Computed values

Calculations on a 2D slab of HfSnSeS3 with SCAN (remark: doubtful: it includes the strain energy of another functional's geometry) yield a ΔE_mix vs. isostructural 2D HfSnSe4 and 2D HfSnS4 of 14.05 meV/atom.